[PBEsol] CsAlBiH (P3m1, trigonal): C33 = 29.64 GPa, C44 = 14.18 GPa, Hill-averaged Poisson ratio = 0.251, isotropic aggregate VP = 2.893 km/s, polycrystalline transverse sound velocity = 1.669 km/s, Debye temperature from elastic wave velocities = 178.8 K
[HSE06] Mg2NiAl (P63/mmc, hexagonal): ΔEf = -0.3 eV atom⁻¹
[MACE-MPA-0 (machine-learned potential)] PdAl (Pnma, orthorhombic): average volume per atom = 15 A^3/atom
[PBEsol] Sr2GaNbO6 (Fm-3m): average volume per atom = 12 A^3/atom
[PBEsol] LaNbVSi2C (P4/mmm), 1 + 1 superlattice: average volume per atom = 16 A^3/atom
[optB88-vdW] PbSnSSe (Cm): electron effective mass m* = 0.23 m_e
[HISS] Ti2HfTaC2N2 (C2/m, monoclinic), 2/2 superlattice: computed bandgap energy = 0.0 eV
[PBEsol] Cu2InAlS2TeSe (P1, triclinic), 3/3 superlattice: average volume per atom = 22 A^3/atom